DFT results

Q: What does r2SCAN meta-GGA give for ZrAs (Fm-3m)?
A: The ρ is 6.78 g cm⁻³, the formation energy with respect to competing phases is 67 meV atom⁻¹, the cohesive energy of the solid is 5.54 eV atom⁻¹ and the DOS at the Fermi level is 0.51 per eV per atom.

Q: What does r2SCAN meta-GGA give for tetragonal Ba1 Ga2 In2 (I4/mmm)?
A: The ρ is 6.29 g cm⁻³, the formation energy with respect to competing phases is 42 meV atom⁻¹, the cohesive energy of the solid is 2.97 eV atom⁻¹ and the DOS at the Fermi level is 0.34 per eV per atom.

Q: What does DFT (PBE) give for orthorhombic Al2 Ni1 Pt2 Sr1 (Cmmm)?
A: The ρ is 9.24 g cm⁻³, the formation energy with respect to competing phases is 20 meV atom⁻¹, the cohesive energy of the solid is 4.90 eV atom⁻¹ and the DOS at the Fermi level is 0.30 per eV per atom.

Task: estimate the DFT (PBEsol) result for La2CF (R-3m).
Answer: ρ 6.78 g cm⁻³ and DOS at the Fermi level 0.37 per eV per atom

Q: What does r2SCAN meta-GGA give for orthorhombic B4 Ta1 Ti2 (Pmm2)?
A: The ρ is 7.72 g cm⁻³, the cohesive energy of the solid is 6.97 eV atom⁻¹ and the DOS at the Fermi level is 0.20 per eV per atom.

Task: estimate the r2SCAN meta-GGA result for trigonal Ca1 Mn2 Sb2 (P-3m1).
Answer: ρ 4.95 g cm⁻³ and cohesive energy of the solid 3.37 eV atom⁻¹

Task: estimate the r2SCAN meta-GGA result for monoclinic Cu2 Ga1 Sr2 (C2/c).
Answer: ρ 5.12 g cm⁻³, formation energy with respect to competing phases 53 meV atom⁻¹, cohesive energy of the solid 3.03 eV atom⁻¹ and DOS at the Fermi level 0.56 per eV per atom

Q: What does DFT (PBEsol) give for LiBe2BS4 (Pmn21)?
A: The ρ is 2.36 g cm⁻³.

Task: estimate the r2SCAN meta-GGA result for cubic Hf2 Rh1 Tc1 (Fm-3m).
Answer: ρ 13.55 g cm⁻³, formation energy with respect to competing phases 12 meV atom⁻¹, cohesive energy of the solid 6.93 eV atom⁻¹ and DOS at the Fermi level 0.35 per eV per atom

Q: What does DFT (PBEsol) give for rhombohedral Ag3 Ca2 Mg1 (R-3m)?
A: The ρ is 5.37 g cm⁻³ and the DOS at the Fermi level is 0.53 per eV per atom.

When Bi1 Cl3 (Pna21) is measured, the density is 4.75 g/cm³ (printed as specific gravity).
Task: estimate the r²SCAN+D4 result for trigonal Bi1 Cl3 (P-3).
Answer: ρ 4.77 g cm⁻³

Q: What does r2SCAN meta-GGA give for Sm4Mn2Sb3O4 (I4/mmm)?
A: The ρ is 7.08 g cm⁻³, the formation energy with respect to competing phases is 11 meV atom⁻¹ and the DOS at the Fermi level is 0.15 per eV per atom.

Q: What does r2SCAN meta-GGA give for tetragonal Ba2 Li7 Zn1 (I4/mmm)?
A: The ρ is 2.24 g cm⁻³, the formation energy with respect to competing phases is 35 meV atom⁻¹, the cohesive energy of the solid is 1.67 eV atom⁻¹ and the DOS at the Fermi level is 0.51 per eV per atom.

Task: estimate the DFT (PBEsol) result for tetragonal Ca1 Cd1 Sn2 (P4/mmm).
Answer: ρ 6.56 g cm⁻³ and DOS at the Fermi level 0.42 per eV per atom

Q: What does r2SCAN meta-GGA give for Heusler LuPd2In?
A: The ρ is 11.29 g cm⁻³, the formation energy with respect to competing phases is -46 meV atom⁻¹, the cohesive energy of the solid is 4.62 eV atom⁻¹ and the DOS at the Fermi level is 0.43 per eV per atom.

Task: estimate the r²SCAN+rVV10 result for trigonal S2 Sn1 Zn1 (P3m1).
Answer: ρ 4.52 g cm⁻³, formation energy with respect to competing phases 115 meV atom⁻¹ and cohesive energy of the solid 3.46 eV atom⁻¹

Task: estimate the r²SCAN+rVV10 result for orthorhombic I1 O2 Ta1 (Cmcm).
Answer: ρ 7.41 g cm⁻³, formation energy with respect to competing phases -22 meV atom⁻¹ and cohesive energy of the solid 6.25 eV atom⁻¹

Task: estimate the r2SCAN meta-GGA result for Nb4W5Sn (P4/mmm) (no spin).
Answer: ρ 13.65 g cm⁻³, cohesive energy of the solid 6.86 eV atom⁻¹ and DOS at the Fermi level 0.758 per eV per atom

Task: estimate the r2SCAN meta-GGA result for monoclinic Cu2 O2 Pb1 (C2/c).
Answer: ρ 8.09 g cm⁻³, formation energy with respect to competing phases 13 meV atom⁻¹ and cohesive energy of the solid 4.03 eV atom⁻¹

Task: estimate the r2SCAN meta-GGA result for HfNbCN (P4/mmm).
Answer: ρ 10.77 g cm⁻³, formation energy with respect to competing phases 45 meV atom⁻¹, cohesive energy of the solid 7.54 eV atom⁻¹ and DOS at the Fermi level 0.35 per eV per atom

Q: What does r2SCAN meta-GGA give for Tl2MoSe4 (I-42m)?
A: The ρ is 5.73 g cm⁻³, the formation energy with respect to competing phases is 59 meV atom⁻¹ and the cohesive energy of the solid is 3.32 eV atom⁻¹.

Q: What does r2SCAN meta-GGA give for hexagonal C3 N3 Rh1 Sr3 (P63/m)?
A: The ρ is 3.97 g cm⁻³ and the cohesive energy of the solid is 5.54 eV atom⁻¹.

Task: estimate the r²SCAN+D4 result for trigonal As1 Bi1 Se2 Te1 (P3m1).
Answer: ρ 6.68 g cm⁻³

Task: estimate the r²SCAN+rVV10 result for tetragonal Be1 Ca1 I4 (I41/a).
Answer: ρ 4.63 g cm⁻³, formation energy with respect to competing phases 107 meV atom⁻¹ and cohesive energy of the solid 3.13 eV atom⁻¹